A random alloy of Ti2GaC0.25N0.75 (space group P63/mmc) was studied in DFT-r2SCAN, where its mean nearest-neighbour Ti–C distance equals 2.10 Å and its mean nearest-neighbour Ti–N distance equals 2.08 Å.

The point defect S<sub>O</sub> in beta-antimony(III) oxide (at (0.15, 0.06, 0.86) on a 8e lattice site) was studied in DFT-HSE06, where its (2+/0) thermodynamic transition level above the valence band edge equals 0.66 eV and its (2+/0) thermodynamic transition level below the conduction band edge equals 2.53 eV.